Computed values

Calculations on the etch step (*Ge)2(*GeH)Ge(OH) + HCl(g) → (*Ge)(*GeH)GeCl(OH) + *GeH (HCl breaking the Ge-Ge back bond) on Ge(100)-(2×1), with one OH and one H on each dimer, and every OH on the same side of the row (at the Ge that starts bonded to O at 1.80, Ge at 2.44, Ge at 2.45 and Ge at 2.52 Å, whose 2.45 Å bond breaks, 1.28 nm² cell) with r2SCAN+rVV10 yield a new Ge-Cl bond length in the product of 2.19 Å and a new Ge-H bond length in the product of 1.54 Å.